Computed values

When La2AsTe (space group R-3m) (+1% biaxial strain in the (11-20) plane, other dimensions held) is calculated with DFT-LDA (remark: without LO-TO splitting), the highest-frequency Γ mode without LO–TO splitting is 178 cm⁻¹.

When Zr5Zn (space group P-62m) is calculated with PET-MAD-S 1.6 (machine-learned potential) (remark: without LO-TO splitting), the highest-frequency Γ mode without LO–TO splitting is 183 cm⁻¹.

When zirconium molybdate (ZrMo2O8) (space group C2/c) is calculated with HSE06 hybrid DFT, the calculated smallest valence-to-conduction band gap at the same k-point is 4.457 eV.

When WPd3Cu2 (space group P4/mmm) is calculated with r2SCAN+SOC, the mean density of states in a window of roughly ±0.2 eV centred on E_F is 0.548 states/eV per atom.